Formula & Space group & Case & Functional & Remark & Result \\
\hline
monoclinic HfO2 & P21/c & N on O's site next to a vacancy of O, charge +3, at a 3-fold site of O, C1 symmetry, atom: the defect's N, with 1 O and 3 Hf as neighbours & PBEsol at r²SCAN's lattice & - & highest local vibrational mode (LVM) frequency with only this atom allowed to move 650 cm⁻¹ \\
Pca2₁ Hf$_{0.5}$Zr$_{0.5}$O$_2$ with an uncompensated oxygen-vacancy concentration of 3.12% of the O sublattice & - & unstressed, one Hf$_{16}$Zr$_{16}$O$_{62}$ SQS, uniform polarization inversion, SA-type oxygen displacement across the cation planes, Pbcm structure on the path & HSE06 on r²SCAN+rVV10 geometries & - & theoretical band gap (at the transition state) 2.71 eV \\
(0001) face of SiC (4H polytype) in which every outermost silicon atom carries one hydrogen atom & - & Cl atom (in Cl3Hf; bonded to Hf; Cl-Hf 2.29 Å; one of 2 alike) of the adsorbed product of the step Si-H* + HfCl4 → Si-HfCl3* + HCl, areal coverage of 1.02 per square nanometer & HSE06 ΔSCF on r²SCAN+rVV10 geometries & not checked against measurements; the product may have lower forms & Cl 2p3/2 binding energy shift relative to Cl bonded to Hf in gas-phase HfCl$_4$ -1.60 eV \\
wurtzite beryllia & P6$_3$mc & N replacing O ($\mathrm{N_{O}}$), BTE-RTA, T = 300 K, q = -1, n$_{def}$ = 1e20 cm⁻³, carrier-phonon scattering not included & PBEsol (partly with r²SCAN force constants) + T-matrix and Boltzmann transport & the same calculation in r2SCAN missed its lab check on dopants that give free carriers; the defect's scattering is probably a little low; the change in the bonds probably reaches beyond the atoms calculated & phonon frequency at 50% cumulative lattice thermal conductivity 9.4 THz; cutoff phonon mean free path for 50% accumulation of κ$_{lat}$ 83 nm \\